clean Ge(001)-2x1, reaction SiHCl3(g) → SiHCl2* + Cl* (dissociative adsorption; the two halves go to the two atoms of one dimer) at whichever two nearby dimer atoms give the lowest path (bare Ge and bare Ge), surface cell area 2.56 nm² / transition-state theory on HSE06-D3(BJ)//r²SCAN+rVV10 (remark: r2SCAN+rVV10 missed its lab check on barriers) / log10 of the gas-surface reaction rate in s⁻¹ per free site at a reactant gas pressure of 1 Torr and 300 °C 1.8 / log10 of the gas-surface reaction rate in s⁻¹ per free site at a reactant gas pressure of 1 Torr and 400 °C 1.6 / log10 of the gas-surface reaction rate in s⁻¹ per free site at a reactant gas pressure of 1 Torr and 500 °C 1.6 / log10 k_ads→TS (k in s⁻¹) at 300 °C 8.0 / log10 k_ads→TS (k in s⁻¹) at 400 °C 8.5 / log10 k_ads→TS (k in s⁻¹) at 500 °C 8.9
stepped H-terminated 4H-SiC(000-1) surface with bilayer-high steps, reaction Al(CH3)3(g) + H* → Al(CH3)2* + CH4(g) (exchange with a surface group; the two bonds swap partners) at a surface Si atom at a step's edge, surface cell area 2.62 nm² / transition-state theory on ωB97M-V//r²SCAN+rVV10 with a CCSD(T) cluster correction (remark: not checked against measurements) / log10 of the gas-surface reaction rate in s⁻¹ per free site at a reactant gas pressure of 1 Torr and 1100 °C -4.8 / log10 of the gas-surface reaction rate in s⁻¹ per free site at a reactant gas pressure of 1 Torr and 1350 °C -3.9 / log10 of the gas-surface reaction rate in s⁻¹ per free site at a reactant gas pressure of 1 Torr and 1600 °C -3.2 / log10 k_ads→TS (k in s⁻¹) at 1100 °C 4.6 / log10 k_ads→TS (k in s⁻¹) at 1350 °C 5.8 / log10 k_ads→TS (k in s⁻¹) at 1600 °C 6.6
Si0.5Ge0.5(100) 2×1 with a single H bonded to each dimer atom, etch step (*Ge)SiF3 + HF(g) → *GeH + SiF4(g) (HF breaking the last Si-Ge back bond; once the site has reacted with 2 HF), Si site with initial d(Si–F) = 1.58, 1.59, 1.59 Å and d(Si–Ge) = 2.37 Å, 1.22 nm² supercell / transition-state theory on r²SCAN+rVV10 (remark: this method missed its lab check on barriers; one random arrangement of the alloy) / log10 of the rate of passing over the activation barrier in s⁻¹ per available site, gas reactant at 1 Torr, 25 °C -15.0 / log10 of the rate of passing over the activation barrier in s⁻¹ per available site, gas reactant at 1 Torr, 250 °C -7.5 / log10 of the rate of passing over the activation barrier in s⁻¹ per available site, gas reactant at 1 Torr, 600 °C -3.4 / log10 k_ads→TS (s⁻¹) at 25 °C, adsorbed state as reactant -9.8 / log10 k_ads→TS (s⁻¹) at 250 °C, adsorbed state as reactant -0.6
hydroxylated α-Al2O3 substrate, (0001) face, bridging OH site density 15.3 nm⁻², reaction O-AlMe2* + O3 → O-AlMe(CH2-OOOH)* (oxidant's insertion; following O-H* + AlMe3 → O-AlMe2* + CH4; the grafted Al is bonded to one O and one OH of the surface), surface cell area 1.37 nm² / transition-state theory on r²SCAN+rVV10 (remark: not checked against measurements; a higher saddle may lie on the way; one determinant describes ozone poorly) / log10 of the gas-surface reaction rate in s⁻¹ per free site at a reactant gas pressure of 1 Torr and 300 °C 3.6 / log10 of the gas-surface reaction rate in s⁻¹ per free site at a reactant gas pressure of 1 Torr and 400 °C 3.5
hydroxylated (101) face of α-cristobalite (SiO2) bearing 4.9 Q³ silanols per nm², etch step (*CH2)SiF2(CH3) + H2O(g) → *CH3 + SiF2(CH3)(OH)(g) (H2O breaking the last Si-C back bond), 1.63 nm² supercell / transition-state theory on r²SCAN+rVV10 (remark: this method missed its lab check on barriers) / log₁₀[r(1 Torr, 25 °C)/s⁻¹] for reaction from the gas phase (r per free site) -23.6 / log₁₀[r(1 Torr, 250 °C)/s⁻¹] for reaction from the gas phase (r per free site) -12.9 / log₁₀[r(1 Torr, 600 °C)/s⁻¹] for reaction from the gas phase (r per free site) -7.1 / log10 of the elementary-step rate constant in s⁻¹ from the adsorbed state at T = 25 °C -23.3 / log10 of the elementary-step rate constant in s⁻¹ from the adsorbed state at T = 250 °C -8.1 / log10 of the elementary-step rate constant in s⁻¹ from the adsorbed state at T = 600 °C -0.1
otherwise H-terminated Si(001)-(2×1) with rebonded SB steps, reaction NH3(g) → NH2* + H* (dissociative adsorption) at the two atoms of the upper terrace's last dimer (bare Si and bare Si), surface cell area 4.73 nm² / transition-state theory on rev-vdW-DF2//r²SCAN+rVV10 (remark: r2SCAN+rVV10 missed its lab check on barriers) / log10 of the gas-surface reaction rate in s⁻¹ per free site at a reactant gas pressure of 1 Torr and 800 °C 4.6 / log10 of the gas-surface reaction rate in s⁻¹ per free site at a reactant gas pressure of 1 Torr and 1000 °C 4.3 / log10 k_ads→TS (k in s⁻¹) at 400 °C 8.8 / log10 k_ads→TS (k in s⁻¹) at 600 °C 9.7 / log10 k_ads→TS (k in s⁻¹) at 800 °C 10.3 / log10 k_ads→TS (k in s⁻¹) at 1000 °C 10.8
F-terminated rutile TiO2(110) with terminal and bridging fluorine densities of 5.2 and 5.2 nm⁻², respectively, etch step *TiF2 + HCl(g) → *TiF2-Cl + H (on 1 O) (HCl splitting its H-Cl bond), starting coordination of one Ti at the site: 4 O at 1.86, 1.90, 1.90, 2.02 Å + 2 F at 1.97, 1.97 Å, A_cell = 1.15 nm² / transition-state theory on r²SCAN+rVV10 (remark: not checked against measurements; a lower path may exist; a surface atom is also pulled from its site; sensitive to the slab's thickness; the surface is metastable, as it has a lower form) / log10 of the rate of passing over the activation barrier in s⁻¹ per available site, gas reactant at 1 Torr, 25 °C -17.4 / log10 of the rate of passing over the activation barrier in s⁻¹ per available site, gas reactant at 1 Torr, 250 °C -9.1 / log10 of the rate of passing over the activation barrier in s⁻¹ per available site, gas reactant at 1 Torr, 600 °C -4.6 / log10 k_ads→TS (s⁻¹) at 25 °C, adsorbed state as reactant -11.7 / log10 k_ads→TS (s⁻¹) at 250 °C, adsorbed state as reactant -2.1
α-AlF3(01-12) with one added AlF3 unit, ligand transfer F* + SiCl4 → Cl* + SiFCl3, which hands Cl to the added Al atom (originally bonded to 5 F; already with 2 Cl in place of as many F), 1.92 nm² cell / transition-state theory on rev-vdW-DF2//r²SCAN+rVV10 (remark: r2SCAN+rVV10 missed its lab check on barriers; a higher saddle may lie on the way; the barrier may be largely the molecule's release from another site; the products lie above the transition state) / log10 of the rate of passing over the activation barrier in s⁻¹ per available site, gas reactant at 1 Torr, 150 °C -2.5 / log10 of the rate of passing over the activation barrier in s⁻¹ per available site, gas reactant at 1 Torr, 250 °C -1.8 / log10 of the rate of passing over the activation barrier in s⁻¹ per available site, gas reactant at 1 Torr, 350 °C -1.3 / log10 k_ads→TS (s⁻¹) at 150 °C, adsorbed state as reactant 3.7 / log10 k_ads→TS (s⁻¹) at 250 °C, adsorbed state as reactant 5.4 / log10 k_ads→TS (s⁻¹) at 350 °C, adsorbed state as reactant 6.6
Cu(111) clean surface, reaction AlMe3 → AlMe2* + Me* (dissociative adsorption), surface cell area 0.88 nm² / transition-state theory on RPBE//r²SCAN+rVV10 (remark: r2SCAN+rVV10 missed its lab check on barriers) / log10 of the gas-surface reaction rate in s⁻¹ per free site at a reactant gas pressure of 1 Torr and 400 °C -4.2
LaF3(0001) slab, ligand transfer F* + TiCl4 → Cl* + TiFCl3, which hands Cl to a top La atom (originally bonded to 9 F), surface unit cell of 1.33 nm² / transition-state theory on rev-vdW-DF2//r²SCAN+rVV10 (remark: r2SCAN+rVV10 missed its lab check on barriers; a higher saddle may lie on the way; other bonds change too; the products lie above the transition state; the saddle may be that of another motion) / log10 of the rate of passing over the activation barrier in s⁻¹ per available site, gas reactant at 1 Torr, 350 °C 4.2 / log10 k_ads→TS (s⁻¹) at 150 °C, adsorbed state as reactant 7.2 / log10 k_ads→TS (s⁻¹) at 250 °C, adsorbed state as reactant 8.1 / log10 k_ads→TS (s⁻¹) at 350 °C, adsorbed state as reactant 8.8
clean Si0.75Ge0.25(001)-2×1, strained to the lattice of Si (−1.0%), reaction SiH4(g) → SiH3* + H* (dissociative adsorption) at the two atoms of one dimer (bare Si and bare Si), 2.36 nm² cell / transition-state theory on RPBE//r²SCAN+rVV10 (remark: r2SCAN+rVV10 missed its lab check on barriers; one random arrangement of the alloy) / log10 of the gas-surface reaction rate in s⁻¹ per free site at a reactant gas pressure of 1 Torr and 400 °C -0.4 / log10 of the gas-surface reaction rate in s⁻¹ per free site at a reactant gas pressure of 1 Torr and 600 °C 0.4 / log10 of the gas-surface reaction rate in s⁻¹ per free site at a reactant gas pressure of 1 Torr and 800 °C 0.9 / log10 of the gas-surface reaction rate in s⁻¹ per free site at a reactant gas pressure of 1 Torr and 1000 °C 1.3
β-phase Si3N4 (0001) surface functionalized with NH2 at 6.0 groups/nm² and NH at 6.0 groups/nm², etch step (*N)2(*NH)SiCl + HF(g) → (*N)2SiClF···*NH2 (HF adding across the Si-N back bond (to *NH)), 1.50 nm² supercell / transition-state theory on HSE06-D3(BJ)//r²SCAN+rVV10 with a CCSD(T) cluster correction (remark: r2SCAN+rVV10 missed its lab check on barriers) / log₁₀[r(1 Torr, 250 °C)/s⁻¹] for reaction from the gas phase (r per free site) -8.5 / log₁₀[r(1 Torr, 600 °C)/s⁻¹] for reaction from the gas phase (r per free site) -4.2 / log10 of the elementary-step rate constant in s⁻¹ from the adsorbed state at T = 25 °C -18.0 / log10 of the elementary-step rate constant in s⁻¹ from the adsorbed state at T = 250 °C -5.0 / log10 of the elementary-step rate constant in s⁻¹ from the adsorbed state at T = 600 °C 2.0
bare bixbyite In2O3(111) slab, etch step CH3F(g) → CH3 (on 1 O) + F (on 2 In) (CH3F breaking its C-F bond), 1.78 nm² supercell / transition-state theory on HSE06-D3(BJ)//r²SCAN+rVV10 (remark: not checked against measurements) / log₁₀[r(1 Torr, 25 °C)/s⁻¹] for reaction from the gas phase (r per free site) -19.4 / log₁₀[r(1 Torr, 250 °C)/s⁻¹] for reaction from the gas phase (r per free site) -9.7 / log₁₀[r(1 Torr, 600 °C)/s⁻¹] for reaction from the gas phase (r per free site) -4.2 / log10 of the elementary-step rate constant in s⁻¹ from the adsorbed state at T = 25 °C -18.3 / log10 of the elementary-step rate constant in s⁻¹ from the adsorbed state at T = 250 °C -5.0 / log10 of the elementary-step rate constant in s⁻¹ from the adsorbed state at T = 600 °C 2.2
clean GaAs(001)-β2(2×4), reaction AsH3(g) → AsH2* + H* (dissociative adsorption; AsH2 goes to the Ga atom and H to the As atom) at a threefold atom at the trench's edge and the dimer atom that it bears (bare Ga and bare As), surface cell area 2.55 nm² / transition-state theory on HSE06-D3(BJ)//r²SCAN+rVV10 (remark: r2SCAN+rVV10 missed its lab check on barriers) / log10 of the gas-surface reaction rate in s⁻¹ per free site at a reactant gas pressure of 1 Torr and 400 °C 0.5 / log10 of the gas-surface reaction rate in s⁻¹ per free site at a reactant gas pressure of 1 Torr and 550 °C 0.9 / log10 of the gas-surface reaction rate in s⁻¹ per free site at a reactant gas pressure of 1 Torr and 700 °C 1.2 / log10 k_ads→TS (k in s⁻¹) at 400 °C 4.5 / log10 k_ads→TS (k in s⁻¹) at 550 °C 5.9 / log10 k_ads→TS (k in s⁻¹) at 700 °C 6.9
HfF4(100), ligand transfer F* + SiHCl(CH3)2 → Cl* + SiHF(CH3)2, which hands Cl to a top Hf atom (originally bonded to 6 F), 1.52 nm² cell / transition-state theory on r²SCAN+rVV10 (remark: this method missed its lab check on barriers) / log10 of the rate of passing over the activation barrier in s⁻¹ per available site, gas reactant at 1 Torr, 150 °C 0.9 / log10 of the rate of passing over the activation barrier in s⁻¹ per available site, gas reactant at 1 Torr, 250 °C 0.7 / log10 of the rate of passing over the activation barrier in s⁻¹ per available site, gas reactant at 1 Torr, 350 °C 0.6 / log10 k_ads→TS (s⁻¹) at 150 °C, adsorbed state as reactant 2.0 / log10 k_ads→TS (s⁻¹) at 250 °C, adsorbed state as reactant 4.0 / log10 k_ads→TS (s⁻¹) at 350 °C, adsorbed state as reactant 5.3
Ru(0001) clean surface, reaction NH3 → NH2* + H* (dissociative adsorption), surface cell area 1.01 nm² / transition-state theory on rev-vdW-DF2//r²SCAN+rVV10 (remark: r2SCAN+rVV10 missed its lab check on barriers) / log10 of the gas-surface reaction rate in s⁻¹ per free site at a reactant gas pressure of 1 Torr and 300 °C 2.7 / log10 of the gas-surface reaction rate in s⁻¹ per free site at a reactant gas pressure of 1 Torr and 400 °C 2.7 / log10 k_ads→TS (k in s⁻¹) at 100 °C -1.7 / log10 k_ads→TS (k in s⁻¹) at 200 °C 1.2 / log10 k_ads→TS (k in s⁻¹) at 300 °C 3.1 / log10 k_ads→TS (k in s⁻¹) at 400 °C 4.5
non-crystalline InGaZnO4 with 6.9 surface OH per nm², reaction O-SiH2(NHtBu)* + H2O → O-SiH2(OH)* + tBuNH2 (co-reactant's ligand exchange; following O-H* + SiH2(NHtBu)2 → O-SiH2(NHtBu)* + tBuNH2; the grafted Si is bonded to one O of the surface), surface cell area 1.16 nm² / transition-state theory on RPBE//r²SCAN+rVV10 (remark: r2SCAN+rVV10 missed its lab check on barriers; one patch of a glass that a learned potential made) / log10 of the gas-surface reaction rate in s⁻¹ per free site at a reactant gas pressure of 1 Torr and 100 °C -5.1 / log10 of the gas-surface reaction rate in s⁻¹ per free site at a reactant gas pressure of 1 Torr and 200 °C -3.7 / log10 of the gas-surface reaction rate in s⁻¹ per free site at a reactant gas pressure of 1 Torr and 300 °C -2.9 / log10 of the gas-surface reaction rate in s⁻¹ per free site at a reactant gas pressure of 1 Torr and 400 °C -2.2
F-covered amorphous HfO2 (6.7 F atoms/nm²), ligand transfer F* + HCl → Cl* + HF, which hands Cl to a top Hf atom (originally bonded to 5 F and 1 O), surface unit cell of 1.19 nm² / transition-state theory on HSE06-D3(BJ)//r²SCAN+rVV10 (remark: r2SCAN+rVV10 missed its lab check on barriers; a lower path may exist; one patch of a glass that a learned potential made; the barrier may be largely the molecule's release from another site; the products lie above the transition state; the surface is metastable, as it has a lower form) / log10 of the rate of passing over the activation barrier in s⁻¹ per available site, gas reactant at 1 Torr, 150 °C 2.1 / log10 of the rate of passing over the activation barrier in s⁻¹ per available site, gas reactant at 1 Torr, 250 °C 2.1 / log10 of the rate of passing over the activation barrier in s⁻¹ per available site, gas reactant at 1 Torr, 350 °C 2.2
H-covered silicon (001) surface with 2×1 periodicity, apart from the reaction site, containing one As atom in the nearest like top-layer site not bonded to the reaction site, reaction SiHCl3(g) → SiHCl2* + Cl* (dissociative adsorption) at the two atoms of one dimer (bare Si and bare Si), no H on As, 2.36 nm² surface cell / transition-state theory on HSE06-D3(BJ)//r²SCAN+rVV10 (remark: r2SCAN+rVV10 missed its lab check on barriers) / log10 of the gas-surface reaction rate in s⁻¹ per free site at a reactant gas pressure of 1 Torr and 400 °C 3.5 / log10 of the gas-surface reaction rate in s⁻¹ per free site at a reactant gas pressure of 1 Torr and 600 °C 3.1 / log10 of the gas-surface reaction rate in s⁻¹ per free site at a reactant gas pressure of 1 Torr and 800 °C 2.8 / log10 of the gas-surface reaction rate in s⁻¹ per free site at a reactant gas pressure of 1 Torr and 1000 °C 2.7 / log10 k_ads→TS (k in s⁻¹) at 400 °C 10.8 / log10 k_ads→TS (k in s⁻¹) at 600 °C 11.0